DFT results

According to GGA-PBE, AlNbO4 (P21/c) has a lattice parameter a of 4.851 angstrom, a unit cell dimension b of 4.911 angstrom, a cell parameter along the c axis of 4.859 angstrom, a calculated density of 5.278 g/cm^3, an average nearest-neighbor distance ⟨d$_{NN}$⟩ of 1.936 angstrom and a cell angle beta (conventional cell) of 91.49 degrees.

According to GGA-PBE, Co3 Fe7 Ni1 Pd3 (P4mm) ((001) in-plane biaxial strain of +3.6%) has a lattice parameter a of 2.826 angstrom, a cell parameter along the c axis of 22.25 angstrom, a calculated density of 8.836 g/cm^3, an average nearest-neighbor distance ⟨d$_{NN}$⟩ of 2.535 angstrom, a minimum first-shell distance around Pd of 2.673 angstrom and a longest Pd–X distance (X = first-shell neighbor) of 2.826 angstrom.

According to GGA-PBEsol, Fe1 Mn1 Ni2 (Pmmm) ((001) in-plane biaxial strain of +1.6%) (remark: not the ground state) has a lattice parameter a of 2.481 angstrom, a unit cell dimension b of 3.607 angstrom, a cell parameter along the c axis of 4.870 angstrom, a calculated density of 8.696 g/cm^3, an average nearest-neighbor distance ⟨d$_{NN}$⟩ of 2.434 angstrom and a minimum first-shell distance around Fe of 2.435 angstrom.

According to GGA-PBE, B5 Co3 Cu6 Pt3 (P$\bar{6}$2m) has a lattice parameter a of 8.338 angstrom and a cell parameter along the c axis of 3.024 angstrom.

According to GGA-PBEsol, GaAlBi2 (P3m1) has a lattice parameter a of 4.472 angstrom, a cell parameter along the c axis of 7.362 angstrom, a calculated density of 6.702 g/cm^3, an average nearest-neighbor distance ⟨d$_{NN}$⟩ of 2.742 angstrom, a minimum first-shell distance around Ga of 2.742 angstrom and a longest Ga–X distance (X = first-shell neighbor) of 2.747 angstrom.

According to GGA-PBEsol, Ni1 Ru2 (C2/m) ((001) in-plane biaxial strain of -0.5%) has a lattice parameter a of 9.433 angstrom, a unit cell dimension b of 2.648 angstrom, a cell parameter along the c axis of 6.142 angstrom, a calculated density of 11.64 g/cm^3, an average nearest-neighbor distance ⟨d$_{NN}$⟩ of 2.536 angstrom and a minimum first-shell distance around Ru of 2.536 angstrom.

Experiment gives unstrained Li3N (P6/mmm) a density of 1.27 g/cm³. Experiment gives unstrained Li3N (α, P6/mmm) a = 3.648, c = 3.875 Å. At the GGA-PBEsol level, Li3N (P6/mmm) (+0.5% biaxial strain in the (0001) plane) shows a lattice parameter a of 3.627 angstrom, a cell parameter along the c axis of 3.847 angstrom, a calculated density of 1.319 g/cm^3, an average nearest-neighbor distance ⟨d$_{NN}$⟩ of 2.009 angstrom, a minimum first-shell distance around Li of 1.924 angstrom and a longest Li–X distance (X = first-shell neighbor) of 2.094 angstrom.

At the GGA-PBE level, Co1 Mn1 O1 S1 (Cm) (ε_[010] = +1%, uniaxial) shows a lattice parameter a of 5.955 angstrom, a unit cell dimension b of 3.326 angstrom, a cell parameter along the c axis of 5.594 angstrom, a calculated density of 4.885 g/cm^3, an average nearest-neighbor distance ⟨d$_{NN}$⟩ of 2.007 angstrom and a minimum first-shell distance around Mn of 1.999 angstrom.

At the GGA-PBEsol level, Bi2 Pt2 Sr1 Zr1 (R3m) ((0001) in-plane biaxial strain of +1.5%) shows a lattice parameter a of 4.741 angstrom, a cell parameter along the c axis of 23.57 angstrom, a calculated density of 10.72 g/cm^3, an average nearest-neighbor distance ⟨d$_{NN}$⟩ of 2.774 angstrom, a minimum first-shell distance around Sr of 3.062 angstrom and a longest Sr–X distance (X = first-shell neighbor) of 3.416 angstrom.

When Li3Sb (P63/mmc) is measured, a = 4.71 Å (Na3As type, high-temperature phase) and the density is 2.96 g/cm³ (α, Na3As type, high-temperature modification). According to GGA-PBE, hexagonal Li3Sb (P63/mmc) has a lattice parameter a of 4.681 angstrom, a cell parameter along the c axis of 8.327 angstrom, a calculated density of 2.996 g/cm^3 and an average nearest-neighbor distance ⟨d$_{NN}$⟩ of 2.703 angstrom.

According to GGA-PBE, Al4 Be5 Fe2 (C2/m) ((001) in-plane biaxial strain of -3.6%) has a lattice parameter a of 7.264 angstrom, a unit cell dimension b of 4.215 angstrom, a cell parameter along the c axis of 7.952 angstrom, a calculated density of 3.729 g/cm^3, an average nearest-neighbor distance ⟨d$_{NN}$⟩ of 2.252 angstrom and a minimum first-shell distance around Al of 2.425 angstrom.

At the GGA-PBEsol level, Na2 O6 Sn1 W1 (R$\bar{3}$) shows a lattice parameter a of 5.489 angstrom, a cell parameter along the c axis of 13.54 angstrom, a calculated density of 6.268 g/cm^3 and an average nearest-neighbor distance ⟨d$_{NN}$⟩ of 2.018 angstrom.

Experiment gives SiC (F-43m) a = 4.35 Å (fcc) and a density of 3.2 g/cm³ (cubic, 298 K). At the GGA-PBEsol level, zinc-blende carborundum shows a lattice parameter a of 4.367 angstrom, a calculated density of 3.199 g/cm^3 and an average nearest-neighbor distance ⟨d$_{NN}$⟩ of 1.891 angstrom.

According to GGA-PBEsol, Ag1 Ba1 Ge1 Li1 Se4 (I$\bar{4}$) (ε_[001] = +3%, uniaxial) has a lattice parameter a of 6.947 angstrom, a cell parameter along the c axis of 8.521 angstrom, a calculated density of 5.174 g/cm^3, an average nearest-neighbor distance ⟨d$_{NN}$⟩ of 2.547 angstrom, a minimum first-shell distance around Se of 2.366 angstrom and a longest Se–X distance (X = first-shell neighbor) of 2.659 angstrom.

At the GGA-PBEsol level, Al4 Ga1 In3 O12 (R3) shows a lattice parameter a of 5.087 angstrom, a cell parameter along the c axis of 26.71 angstrom, a calculated density of 5.942 g/cm^3 and an average nearest-neighbor distance ⟨d$_{NN}$⟩ of 1.924 angstrom.

According to PBE+U, Al1 Co1 Hg1 O4 (Imma) has a lattice parameter a of 5.985 angstrom, a unit cell dimension b of 6.116 angstrom and a cell parameter along the c axis of 8.505 angstrom.

According to GGA-PBE, Cd1 Fe2 O6 Sr3 (C2/m) ((100) in-plane biaxial strain of -1.6%) has a lattice parameter a of 9.141 angstrom, a unit cell dimension b of 5.698 angstrom, a cell parameter along the c axis of 6.652 angstrom, a calculated density of 5.659 g/cm^3, an average nearest-neighbor distance ⟨d$_{NN}$⟩ of 2.112 angstrom and a minimum first-shell distance around Sr of 2.628 angstrom.

At the PBE+U level, Cd3 O6 Rh1 V1 (P$\bar{1}$) shows a lattice parameter a of 5.655 angstrom, a unit cell dimension b of 7.223 angstrom and a cell parameter along the c axis of 8.190 angstrom.

At the GGA-PBE level, Co6 Ge3 Si3 Ti1 (P3m1) ((0001) in-plane biaxial strain of -2%) shows a lattice parameter a of 4.853 angstrom, a cell parameter along the c axis of 7.659 angstrom, a calculated density of 7.479 g/cm^3, an average nearest-neighbor distance ⟨d$_{NN}$⟩ of 2.397 angstrom, a minimum first-shell distance around Si of 2.354 angstrom and a longest Si–X distance (X = first-shell neighbor) of 2.544 angstrom.

According to GGA-PBEsol, Ge4Si (R-3m) has a lattice parameter a of 3.975 angstrom, a cell parameter along the c axis of 48.62 angstrom, a calculated density of 4.772 g/cm^3 and an average nearest-neighbor distance ⟨d$_{NN}$⟩ of 2.420 angstrom.

According to GGA-PBE, Li1 P1 Se2 (Cc) ((100) in-plane biaxial strain of +0.8%) has a lattice parameter a of 12.31 angstrom, a unit cell dimension b of 5.614 angstrom, a cell parameter along the c axis of 5.579 angstrom, a calculated density of 3.646 g/cm^3, an average nearest-neighbor distance ⟨d$_{NN}$⟩ of 2.403 angstrom and a minimum first-shell distance around P of 2.238 angstrom.

At the GGA-PBE level, Al1 Ga1 In1 N3 (P3m1) ((0001) in-plane biaxial strain of -1.5%) shows a lattice parameter a of 3.242 angstrom, a cell parameter along the c axis of 8.216 angstrom, a calculated density of 5.628 g/cm^3, an average nearest-neighbor distance ⟨d$_{NN}$⟩ of 1.958 angstrom, a minimum first-shell distance around Ga of 1.972 angstrom and a longest Ga–X distance (X = first-shell neighbor) of 1.986 angstrom.

According to PBE+U, Ba2 Co1 O5 Sc1 (Imma) has a lattice parameter a of 5.944 angstrom, a unit cell dimension b of 15.60 angstrom and a cell parameter along the c axis of 6.018 angstrom.

As measured, Ni3Ge (L1_2, Pm-3m) at ambient pressure has a = 3.56 Å. According to GGA-PBEsol, L12 Ni$_{3}$Ge (Pm$\bar{3}$m) (under an applied pressure of 6 GPa) has a lattice parameter a of 3.495 angstrom, a calculated density of 9.670 g/cm^3, an average nearest-neighbor distance ⟨d$_{NN}$⟩ of 2.472 angstrom, a minimum first-shell distance around Ni of 2.472 angstrom, a longest Ni–X distance (X = first-shell neighbor) of 2.472 angstrom and a dilatation ΔV/V of -2.563 %.